Simulation summary

[ωB97X-D3(BJ)] reactant complex of the gas-phase ligand exchange AlH(C2H5)2 + AlH3 → AlH2(C2H5) + AlH2(C2H5), spin multiplicity 1: scissile Al–C bond distance = 1.95 Å, Al-C Mayer bond order (bond broken by the reaction) = 1.05, scissile Al–H bond distance = 1.72 Å, Al-H Mayer bond order (bond broken by the reaction) = 0.50, Al–H separation for the bond created by the reaction = 1.76 Å, Al–H Mayer BO (bond made in the reaction) = 0.44
[ωB97X-D3(BJ)] the transition state of the gas-phase protolysis Al(CH3O)(CH3)2 + CH3OH → Al(CH3O)2(CH3) + CH4, singlet path: breaking aluminum–carbon bond distance = 2.13 Å, MBO of the breaking Al–C bond = 0.67, breaking hydrogen–oxygen bond distance = 1.19 Å, MBO of the breaking H–O bond = 0.46, r(Al–O) for the bond being formed = 1.86 Å, MBO of the forming Al–O bond = 0.66
[ωB97X-D3(BJ)] the reactant complex of the gas-phase ligand exchange Ru(dmpd)2 + AlCl3 → Ru(dmpd)Cl + Al(dmpd)Cl2, singlet; dmpd: 2,4-dimethylpentadienyl: Al–C separation for the bond created by the reaction = 2.59 Å, Al–C Mayer BO (bond made in the reaction) = 0.19
[ωB97X-D3(BJ)] transition state of the gas-phase ligand exchange Mo(CH2CHCH2)Cp(CO)2 + AlH(CH3)2 → MoHCp(CO)2 + Al(CH2CHCH2)(CH3)2, S = 0 pathway, step 1 of 2: Al–C separation for the bond created by the reaction = 2.16 Å, Al–C Mayer BO (bond made in the reaction) = 0.52